At the PBEsol level, Cd1 Li1 P1 S4 (I-4, tetragonal) (remark: without LO-TO splitting) shows a highest-frequency Γ mode without LO–TO splitting of 546 1/cm.

According to HSE06+D3, AlSiS3 (P-31m) (remark: without LO-TO splitting) has a highest-frequency Γ mode without LO–TO splitting of 634 1/cm.